Computed values

* AuV2O6 (P-1): r2SCAN+U stiffness matrix element C44 35.0 GPa, stiffness matrix element C55 37.1 GPa, stiffness matrix element C66 10.6 GPa, stiffness matrix element C14 18.5 GPa, stiffness matrix element C15 -12.1 GPa, stiffness matrix element C16 -11.7 GPa
* MoMn2 (Fd-3m): r²SCAN Mo 4d partial density of states at the Fermi level per eV per Mo atom 0.67, Mn 3d partial density of states at the Fermi level per eV per Mn atom 0.54